We ran DD-r²SCAN on Zn_Ga in GaP (lowest-energy configuration for each charge state) (remark: not checked against measurements) and found that its elastic dipole P at charge -1, Fermi level at the valence band maximum, with Pij = P δij (positive for expansion of the host) is -0.4 eV.
When a vacancy of Si in NiSi2 in Fm-3m is calculated with r²SCAN (remark: not checked against measurements), the principal value of the isotropic elastic dipole tensor, P (positive = expansive) is -8.8 eV.
When Ge_Si in 4H-SiC in P63mc (lowest-energy configuration for each charge state) is calculated with r²SCAN (remark: not checked against measurements), the one third of the trace of the isotropic elastic dipole tensor, Tr(P)/3, in the 0 charge state (positive if the defect expands the lattice) is 4.2 eV.
When Ta on Ru's site in B2 RuAl in Pm-3m is calculated with r²SCAN (remark: not checked against measurements), the principal value of the isotropic elastic dipole tensor, P (positive = expansive) is 9.9 eV.
We ran RPBE on B_i in Al (at the energy minimum of the migration path) (remark: the same calculation in PBEsol missed its lab check) and found that its principal value of the isotropic elastic dipole tensor, P (positive = expansive) is 5.0 eV.
We ran DD-r²SCAN on O_N in β-Si3N4 in P63/m (lowest-energy configuration for each charge state) (remark: not checked against measurements) and found that its elastic dipole P at charge +1, Fermi level at the valence band maximum, with Pij = P δij (positive for expansion of the host) is -2.1 eV.
We ran r²SCAN on interstitial Cr in zinc-blende SiGe in F-43m (an ordered alloy, in its lowest form at each charge) (remark: not checked against measurements) and found that its elastic dipole P at charge +1, Fermi level at the valence band maximum, with Pij = P δij (positive for expansion of the host) is 5.7 eV.
We ran GGA-PBEsol on Ni_Co in Co in Fm-3m (remark: the same calculation in RPBE missed its lab check) and found that its principal value of the isotropic elastic dipole tensor, P (positive = expansive) is -0.2 eV.
We ran GGA-PBEsol on Zn_Ni in B2 NiAl (remark: not checked against measurements) and found that its principal value of the isotropic elastic dipole tensor, P (positive = expansive) is 5.1 eV.
When Si_Ge in Ge (lowest-energy configuration for each charge state) is calculated with DD-r²SCAN, the one third of the trace of the isotropic elastic dipole tensor, Tr(P)/3, in the 0 charge state (positive if the defect expands the lattice) is -1.5 eV.
We ran DD-r²SCAN on Ge_Al in AlAs (lowest-energy configuration for each charge state) (remark: not checked against measurements) and found that its one third of the trace of the isotropic elastic dipole tensor, Tr(P)/3, in the 0 charge state (positive if the defect expands the lattice) is 2.5 eV.
When interstitial Nb in diamond cubic Si in Fd-3m (in its lowest form at each charge) is calculated with DD-r²SCAN, the elastic dipole P at charge -1, Fermi level at the valence band maximum, with Pij = P δij (positive for expansion of the host) is 3.1 eV.
When Ga on Sc's site in L12 Al3Sc in Pm-3m is calculated with GGA-PBEsol (remark: not checked against measurements), the principal value of the isotropic elastic dipole tensor, P (positive = expansive) is 1.3 eV.
When Sc_Zr in rock-salt ZrN in Fm-3m is calculated with r²SCAN (remark: not checked against measurements), the principal value of the isotropic elastic dipole tensor, P (positive = expansive) is -2.3 eV.
We ran GGA-PBEsol on Sb_Ta in Ta in Im-3m (remark: this method missed its lab check) and found that its principal value of the isotropic elastic dipole tensor, P (positive = expansive) is 3.6 eV.
We ran GGA-PBEsol on Si on Rh's site in Rh in Fm-3m (remark: this method missed its lab check) and found that its principal value of the isotropic elastic dipole tensor, P (positive = expansive) is -2.7 eV.
We ran r²SCAN on Re_Ti in rock-salt TiC (remark: not checked against measurements) and found that its principal value of the isotropic elastic dipole tensor, P (positive = expansive) is -2.8 eV.
When Sc_Ta in rock-salt TaC in Fm-3m is calculated with RPBE (remark: not checked against measurements), the principal value of the isotropic elastic dipole tensor, P (positive = expansive) is 2.6 eV.
We ran GGA-PBEsol on Sc_Pt in Pt (remark: this method missed its lab check) and found that its principal value of the isotropic elastic dipole tensor, P (positive = expansive) is 3.3 eV.
When Zn_Ag in Ag is calculated with GGA-PBEsol (remark: this method missed its lab check), the principal value of the isotropic elastic dipole tensor, P (positive = expansive) is -1.8 eV.
We ran r²SCAN on Mo_Cu in Cu (remark: the same calculation in PBEsol missed its lab check) and found that its principal value of the isotropic elastic dipole tensor, P (positive = expansive) is 5.8 eV.
When Cu_Ti in TiN is calculated with GGA-PBEsol (remark: not checked against measurements), the principal value of the isotropic elastic dipole tensor, P (positive = expansive) is 0.8 eV.
When Mg_Ga in GaAs (lowest-energy configuration for each charge state) is calculated with r²SCAN, the elastic dipole P at charge -1, Fermi level at the valence band maximum, with Pij = P δij (positive for expansion of the host) is 3.1 eV.
When Mn_W in W is calculated with r²SCAN (remark: the same calculation in PBEsol missed its lab check), the principal value of the isotropic elastic dipole tensor, P (positive = expansive) is -4.4 eV.
We ran HSE06 on Ge_Zn in zinc-blende ZnS in F-43m (lowest-energy configuration for each charge state) (remark: not checked against measurements) and found that its elastic dipole P at charge +1, Fermi level at the valence band maximum, with Pij = P δij (positive for expansion of the host) is 4.7 eV.
When Va_F in fluorite CaF2 (lowest-energy configuration for each charge state) is calculated with r²SCAN (remark: not checked against measurements), the elastic dipole P at charge -1, Fermi level at the valence band maximum, with Pij = P δij (positive for expansion of the host) is 4.8 eV.
We ran DD-r²SCAN on Ni on C's site in C in Fd-3m (in its lowest form at each charge) and found that its elastic dipole P at charge -1, Fermi level at the valence band maximum, with Pij = P δij (positive for expansion of the host) is 26.2 eV.
We ran HSE06 on Fe_B in c-BN (lowest-energy configuration for each charge state) (remark: not checked against measurements) and found that its elastic dipole P at charge -1, Fermi level at the valence band maximum, with Pij = P δij (positive for expansion of the host) is 27.0 eV.